Computed values

compound  symmetry  system  method  remark  formation energy [eV per atom]
Pd3V  P63/mmc  -  SevenNet-0 (machine-learned potential)  -  -0.3
AsOF  P21  starting from the P21 structure  HSE06+D3(BJ)  -  -1.6
CuInSn2O6  R3  -  WC  doubtful: it includes the strain energy of another functional's geometry  -1.4
Al2InSb3  Imm2  -  PET-OMat-S (machine-learned potential)  -  -0.1
IrRu  Pmma  -  PET-OMat-S (machine-learned potential)  -  0.0
In2Rh  Fm-3m  -  rSCAN  -  -0.4
CuNi2Co2  R3m  -  GGA-PBEsol  -  0.0
SnPb2Si13  P-42m  -  GGA-PBEsol  -  0.2